First-principles data

HSE06 ΔSCF on r2SCAN+rVV10 geometries predicts that an O atom (bonded to C and Hf; O-C 1.43 Å, O-Hf 1.97 Å; one of 2 alike) of intact adsorbed Hf(OtBu)4 on amorphous Al2O3 surface with OH at an areal density of 7.2 nm⁻² (coverage = 0.45/nm2) (remark: not checked against measurements; one small patch, and a learned potential made the glass; the surface is metastable, as it has a lower form; partly dissociated, with a bond stretched by over 18%; a bond of the surface opens) has a core-level O 1s binding-energy shift (relative to O bonded to C and Hf in gaseous Hf(OtBu)4) of -0.81 eV. HSE06 band edges on the r2SCAN+rVV10 line-up predicts that a shorted FeCAP made of (111)-oriented Pca21 ZrO2 and Re(0001) electrodes (monodomain layer 6 cation planes thick, abrupt junctions, hcp Re strained to be commensurate with it, P taken as the difference from cubic fluorite) (remark: this method missed its lab check) has an n-type Schottky barrier with polarisation pointing away from the interface of 1.80 eV, an electron barrier Φe at the interface with positive bound polarization charge of 1.58 eV, a hole barrier height for polarization directed away from the interface of 3.72 eV and a depth of the valence-band maximum below the electrode Fermi level (P toward the interface) of 3.94 eV. DFT (r2SCAN) predicts that Hf_Ti-doped TiO2 anatase (I41/amd) at 1.56% Ti-site occupancy (4.6×10^20 cm^-3) (periodically doped with neutral impurities, r2SCAN cell parameters from before doping, excluding SOC) (remark: not checked against measurements) has an impurity scattering potential for electrons (rms matrix element times cell volume) at q = 0.66 Å⁻¹ and 0.12 eV from the conduction band edge of 38 eV Å³. harmonic transition-state theory on optB88-vdW//rev-vdW-DF2 gives CHNH2(a) → NH2(a) + CH(a) at the Al-terminated NiAl(100) surface (remark: the same calculation in rev-vdW-DF2 missed its lab check on barriers) a log10 of the forward rate constant in s⁻¹ at 200 °C of 6.0, a log10 of the forward rate constant in s⁻¹ at 300 °C of 7.4, a log10 of the forward rate constant in s⁻¹ at 400 °C of 8.4 and a log10 of the backward rate constant in site⁻¹ s⁻¹ at 300 °C and unit coverages of -6.3. CCSD(T)//ωB97X-D3(BJ) predicts that the gas-phase ligand exchange BCl(CH3)2 + Al(CH3)3 → B(CH3)3 + Al(CH3)2Cl (remark: not checked against measurements) has a ΔH_rxn at 298 K of -76.9 kJ/mol. DD-r2SCAN gives the Ge_Ga–Zn_Ga center in β-Ga2O3 [C2/m] (most stable geometry for each charge state) (remark: not checked against measurements) a trap level Et − Ev (+1/0) of 1.43 eV, a rate of change with pressure of ET − EV for the (+1/0) level of -11 meV/GPa and a d[EC − ε(+1/0)]/dP of 55 meV/GPa. PBEsol on r2SCAN geometries predicts that an extra Co atom in amorphous TeO2 (charge +1, Fermi level at mid-gap, mean over cells' lowest sites) (remark: not checked against measurements; a learned potential made the glass; charge or spin leaves the guest in some cells; this method may prefer other sites) has an insertion energy relative to bulk Co of 0.56 eV and a solution energy with a gas-phase Co atom as reference of -5.26 eV. r2SCAN on r2SCAN+rVV10 geometries gives a surface O atom (bonded to Si, and to Ge of the adsorbate; 0.3 Å below the adsorbate-free surface's top heavy atom) beside the adsorbed product of the step O-GeCl3* + Sb(SiMe3)3 → O-GeCl2(Sb(SiMe3)2)* + SiMe3Cl (earlier: GeCl4 binds at O-H and loses Cl as HCl) on α-cristobalite SiO2(101) with 4.9 single silanols per nm² (coverage 0.61 per nm²) (remark: the product may have lower forms; less sure, as electrons probably drifted into a level that the hole pulls down) a Bader charge of O with the core hole (hole charge included) of -0.85 e.